compound	symmetry	case	theory	remark	E_seg per Ir atom (bulk → relaxed cleavage surface, negative values weaken cohesion) [eV]	relative change in relaxed work of separation with respect to the pure crystal [%]
Ru (ruthenium metal)	P6_3/mmc	(0001) cleavage with Ir replacing Ru atoms at the fracture plane, 3.95 Ir per nm² or 1 per 4 primitive cells of the plane, neutral cell, cut between atomic planes 2.13 Å apart	DFT-r2SCAN	this method missed its lab check	-0.20	-2.2